Calculated properties

| Compound | Symmetry | Method | E_mix (ref. Zn2SeTe and Zn2STe, both P-4m2) [meV per atom] |
|---|---|---|---|
| ordered ZnSe0.25S0.25Te0.5 | P-42m | DFT-PBEsol | 1.246 |